ZrTiSe2H2Br2 (space group R3m, rhombohedral), 2 + 2 superlattice
functional: rev-vdW-DF2
mean electron effective mass: 1.92 electron masses